compound  case  method  remark  result
thermal ALD of NiSi on Ni/Si-terminated NiSi(010) (axes b < a < c) from Ni(PF3)4, then Si2H6  doses: 10 Pa for 2 s then 100 Pa for 10 s, with 5 s purges  a mean-field microkinetic model on rev-vdW-DF2 (worse than guessing on published processes)  this model missed its lab check; no growth of NiSi; that may be false, as this functional puts deposition too far uphill  net Ni gain per ALD cycle at a substrate temperature of 100 °C 0.00 atoms/nm²; net Si gain per ALD cycle at a substrate temperature of 100 °C 0.00 atoms/nm²; net Ni gain per ALD cycle at a substrate temperature of 200 °C 0.00 atoms/nm²; net Si gain per ALD cycle at a substrate temperature of 200 °C 0.00 atoms/nm²; net Ni gain per ALD cycle at a substrate temperature of 300 °C 0.00 atoms/nm²; net Si gain per ALD cycle at a substrate temperature of 300 °C 0.00 atoms/nm²
thermal ALD of Ni on Ni(111) from Ni(CH2CHCH2)2, then HCHO  doses: 10 Pa for 2 s then 100 Pa for 10 s, with 5 s purges  a mean-field microkinetic model on r2SCAN+rVV10//rev-vdW-DF2 (worse than guessing on published processes)  this model missed its lab check; the model has no sink for the precursor's carbon, so any that stays limits growth; no growth of Ni, with solid C favoured; that may be false, as this functional puts deposition too far uphill  net Ni gain per ALD cycle at a substrate temperature of 100 °C 0.00 atoms/nm²; net Ni gain per ALD cycle at a substrate temperature of 200 °C 0.0086 atoms/nm²